DFT results

Calculations on germanium-site antimony (next to 1 Ge and 3 Si) in Ge3Si [R3m, #160] (substituted fraction x = 1/21) with DFT (PBEsol) (remark: doubtful) yield a substitution energy of 0.95 eV.

With DFT (PBE), we obtain for Re substituting for Os in LiOsO3 [R-3c] (1 in 8) (remark: doubtful) a substitution energy of -2.09 eV.

With DFT (r2SCAN), we obtain for silicon-site gallium (next to 2 Ge, 1 Ni and 5 Pt) in Pt3NiGeSi3 [Pm, #6] (substituted fraction x = 1/12) (remark: doubtful: it includes the strain energy of another functional's geometry) a substitution energy of -0.41 eV.

Calculations on iron-site nickel in BaFeCoAs2 [I-4m2, #119] (substituted fraction x = 1/5) with MACE-MPA-0 (machine-learned potential) yield a substitution energy of -0.30 eV.

With DFT (PBEsol), we obtain for gallium-site zinc in ScInGa2O6 [P-3m1, #164] (substituted fraction x = 1/6) a substitution energy of 2.86 eV.

Calculations on Sb substituting for Sn in Sn3Ge3N8 [P-6] (1 in 6) with MACE-MPA-0 (machine-learned potential) yield a substitution energy of 1.08 eV.

With PBE+D3(BJ), we obtain for As substituting for S in In2Ga2SSe3 [P3m1] (1 in 4) (remark: doubtful) a substitution energy of 1.32 eV.

With DFT (r2SCAN), we obtain for S substituting for P (3-fold site) in Al5BN4P2 [P3m1] (1 in 8) (remark: doubtful: it includes the strain energy of another functional's geometry) a substitution energy of 1.16 eV.

Calculations on nitrogen-site chlorine in WMoN2 [P6_3/mmc, #194] (substituted fraction x = 1/16) with DFT (PBE) yield a substitution energy of 4.78 eV.

Calculations on aluminum-site gallium (next to 8 Al and 4 Cu) in CuAl3 [C2/m, #12] (substituted fraction x = 1/27) with DFT (PBEsol) yield a substitution energy of 0.04 eV.

With r2SCAN+D3(BJ), we obtain for Zr substituting for Hf in HfNbSnS6 [P3m1] (1 in 4) a substitution energy of 0.07 eV.

Calculations on O substituting for N (next to 3 Hf, 1 Ti and 2 Zr) in Hf2ZrTiN4 [P-1] (1 in 16) with DFT (PBEsol) yield a substitution energy of -1.29 eV.